{"formula": "B2PAs", "sg": "I-42d", "xc": "HISS", "calculated lowest direct bandgap [eV]": 2.422}
{"formula": "Ag3AuSe2", "sg": "I4132", "case": "P substituting for Se, 1 in 8", "xc": "HSE06", "remark": "doubtful: it includes the strain energy of another functional's geometry", "ΔE_sub [eV]": 1.42}
{"formula": "ZrSe3", "sg": "P21/m", "case": "Te substituting for Zr, 1 in 8", "xc": "HSE06", "remark": "doubtful: it includes the strain energy of another functional's geometry", "ΔE_sub [eV]": 5.79}
{"formula": "In3PAs2", "sg": "P-3m1", "case": "neutral As interstitial (As_i), relative to the pure elements, supercell of 24 atoms", "xc": "r2SCAN", "remark": "doubtful: it includes the strain energy of another functional's geometry", "formation energy E_f [eV]": 1.78}
{"formula": "CsRbPdS2", "sg": "Imm2", "xc": "r2SCAN+SOC", "enthalpy of formation [eV atom⁻¹]": -1.07}
{"formula": "SnSi10C", "sg": "Pm", "case": "neutral Si antisite on the Sn site (Si_Sn), relative to the pure elements, supercell of 72 atoms", "xc": "MS1", "remark": "doubtful: it includes the strain energy of another functional's geometry", "formation energy E_f [eV]": -0.66}
{"formula": "LaLu2NbO7", "sg": "Cmcm", "xc": "r2SCAN", "remark": "doubtful: the cell isn't fully relaxed", "volume per atom [Å3/atom]": 13.4}
{"formula": "Ba2SrCl6", "sg": "Immm", "case": "Sc-for-Sr substitution (Sc_Sr), on 1 of 4 sublattice sites", "xc": "HSE06", "calculated largest gap near E_F [eV]": 4.018, "calculated electronic gap between occupied and empty levels [eV]": 2.327, "total spin moment per cell [Bohr magnetons]": 1, "maximum spin magnetic moment on a single atom [Bohr magnetons]": 0.824}
{"formula": "Rb2PdH4", "sg": "I4/mmm", "case": "(1 0 0) surface, 15.0 Å thick layer", "xc": "HSE06", "calculated lowest direct bandgap [eV]": 3.747}
{"formula": "Ti6CO2", "sg": "Pnnm", "case": "(001) surface, 4.4 Å film", "xc": "PBEsol", "E_surf [J/m²]": 2.11}
{"formula": "Ta2PtPd4", "sg": "C2/m", "case": "(1 0 0) surface, 4.4 Å thick layer", "xc": "r2SCAN", "nearest-neighbor distance averaged over all atoms [Å]": 2.630, "z_max − z_min of the slab's atomic positions [Å]": 3.604, "minimum atomic pair distance r_min [Å]": 2.604}
{"formula": "ZrTe2", "sg": "C2/m", "case": "Bi substituting for Te, 1 in 24", "xc": "rVV10", "DOS near E_F (about ±0.4 eV) [states/eV per atom]": 0.382}
{"formula": "TiNb2Ga4", "sg": "I4/mmm", "case": "(1 0 1) surface, 12.6 Å thick layer", "xc": "PBEsol", "E_surf [J/m²]": 1.78}
{"formula": "Fe7NiB4", "sg": "Amm2", "case": "neutral B vacancy defect (v_B), relative to the pure elements, supercell of 36 atoms", "xc": "SevenNet-0 (machine-learned potential)", "formation energy E_f [eV]": 1.33}
{"formula": "ruthenia (RuO2)", "sg": "Pa-3", "case": "Si-for-O substitution (Si_O), dopant: Si, 12.5%", "xc": "MS0", "DOS near E_F (about ±0.4 eV) [states/eV per atom]": 0.657}
{"formula": "Sc6MnAs2", "sg": "P-62m", "case": "(10-10) surface, 6.2 Å thick layer", "xc": "PET-OMat-S (machine-learned potential)", "E_surf [J/m²]": 0.94}